Calculated properties

Task: estimate the r²SCAN result for trigonal Al1 Cs2 F6 Li1 (P3̄m1, trigonal) (on the lattice of Cs2LiRhF6) (remark: without LO-TO splitting).
Answer: highest Γ-point phonon frequency 650 1/cm

Q: What does HSE give for Zn5Ge (C2/m) (remark: without LO-TO splitting)?
A: The highest Γ-point phonon frequency is 196 1/cm.